DFT results

Within r²SCAN+rVV10, a free-standing (100) slab of polar orthorhombic (Pca21) ZrO$_{2}$ with 6 cation layers (barium substituted for zirconium in the outermost cation layer, 1 Ba and 1 oxygen vacancy per 51 Å² (1×2) cell, bare surfaces, polar axis along c) (remark: this method missed its lab check; the doped film is only metastable) is found to have a segregation energy of Ba from the film's middle, negative if favorable of -2.677 eV per Ba.